r2SCAN predicts that Ga6AlAsSb6 [R3m] (+1% biaxial strain in the (0001) plane) has a volume of 29 Å³ per atom. PBEsol predicts that SnAg₈ [I4/mmm, No. 139] (remark: doubtful) has a density of states within about 0.2 eV of the Fermi level of 0.233 states/eV per atom. r2SCAN+D3(BJ) gives Bi₂SbAsS₆Se₂ [P1, No. 1] (keeping the In₂SbAsS₆Se₂ lattice) a calculated band gap of 1.9 eV. GFN1-xTB (tight binding) predicts that ordered In₀.₄Ga₀.₆N [R3m, No. 160] (uniaxial [112̄0] strain of +0.5%) has an energy relative to the unstrained cell of 0.121 meV/atom and a uniaxial stress, positive in tension of 0.553 GPa. OFR2 predicts that TlY₃ [Pm3̄m, No. 221] (ε_biax = +0.75% in the (111) plane) has a volume of 28 Å³ per atom. HSE06 predicts that Cu₂Ni₃Co₃Nb₄ [Pm, No. 6] (ε_biax = +0.8% in the (001) plane) has a calculated band gap of 0.0 eV. r2SCAN predicts that PbSn4S5 [C2/m] has a formation energy of -0.4 eV per atom. BEEF-vdW gives Co₆MnTiSc₄ [P3̄m1, No. 164] a calculated band gap of 0.0 eV.